crystal, symmetry, case, functional, remark, top optical phonon [cm-1]
ScCo2Hf, Fm-3m, -, HSE03, without LO-TO splitting, 255
AuInSn, F-43m, -, LDA, without LO-TO splitting, 120
Al2S2ClBr, Cm, -, r²SCAN+D3(BJ), without LO-TO splitting, 565
PbCdSn2Se4, P2/m, +0.8% biaxial strain in the (001) plane, LDA, without LO-TO splitting, 153
Zr2N, I41/amd, +1.5% biaxial strain in the (001) plane, r2SCAN, without LO-TO splitting, 523
MgCdSeS, Pmm2, -0.75% equibiaxial strain in (001), PBEsol, without LO-TO splitting, 271
Ba2GaO3Br, P4/nmm, -, r2SCAN, without LO-TO splitting, 607
L10 ZnPt, -, -, MACE-MPA-0 (machine-learned potential), without LO-TO splitting, 176